{"formula": "PdMn", "sg": "P4/mmm", "xc": "HSE06", "remark": "doubtful: it relaxed to a cell whose proportions differ from the given one's by over 8%", "theoretical energy gap [eV]": 0.00}